DFT results

- LiPSe$_2$ (Cc), arsenic at the selenium position (2-fold site), +2.4% biaxial strain in the (100) plane (indexed on the ordered cell), 1 in 16: RPBE net spin moment of the cell 1 μB, largest spin moment on one atom 0.157 μB
- Sr$_2$NCl (R$\bar{3}$m), indium at the strontium position, 1/14 substitution: PBEsol net spin moment of the cell 0.946 μB, largest spin moment on one atom 0.128 μB